Computed values

CuAuF5 (C2/c), O substituting for F (next to 1 Au), 1 in 20 by r2SCAN+rVV10 → net spin moment of the cell 5 μB, largest spin moment on one atom 0.909 μB
Pb2CdSnTe4 (P4mm), (110) surface, 6.3 Å film by HSE06 (remark: doubtful: it includes the strain energy of another functional's geometry) → surface energy 0.11 J/m²
NiTi martensite(001), film 9.3 angstroms in thickness by LDA → work function 4.11 eV
CsAgCdTe2(100) (I-4m2, #119), film 9.1 angstroms in thickness by PBEsol → electron affinity 3.10 eV
Sc3Se (P1, #1), neutral scandium-site vacancy (13-fold site), supercell of 32 atoms, under scandium-rich conditions by PET-OMat-S (machine-learned potential) → formation energy 1.10 eV
BaIrP(001) (Cmce, #64), film 15.4 angstroms in thickness by r2SCAN+SOC (remark: doubtful: it includes the strain energy of another functional's geometry) → surface energy 1.41 J/m²
BaCuSi(100) (P4/nmm, #129), film 10.4 angstroms in thickness by r2SCAN → density of states within about 0.2 eV of the Fermi level 0.436 states/eV per atom
Ta5Nb4Pd (P4/mmm, #123) by PBEsol → lowest optical phonon at the zone centre (negative if imaginary) 39.49 cm⁻¹